| compound | space group | system | theory | remark | result | experiment |
|---|---|---|---|---|---|---|
| monoclinic LiLa2RuO6 | C2/m | - | r²SCAN | not the ground state | lattice constant a 9.633 Å; lattice constant b 5.494 Å; lattice constant c 5.611 Å | - |
| MnPdTe4 | - | (010) surface slab, film thickness ca. 8 Å, Miller–Bravais indices {11-20} in the hexagonal parent, Ni substitution at the outermost Mn positions | HSE | - | calculated band gap 0.00 eV | - |
| rhombohedral GdCuO2 (11-20) | R-3m | 7.2 Å thick | HISS | - | calculated band gap 3.78 eV | - |
| α-germanium selenide | - | - | HLE17 | - | calculated widest gap near the Fermi level 1.452 eV; calculated gap between filled and empty levels 1.452 eV | band gap = 1.1 eV (orthorhombic distorted rocksalt) |